DFT results

Q: What does GLLB-SC give for perfluoromethane phase II (under an applied pressure of 2 GPa)?
A: The average electron effective mass is 0.75 m_e.

Task: estimate the M11 result for ZnHgSSe (P3m1).
Answer: theoretical energy gap 5.57 eV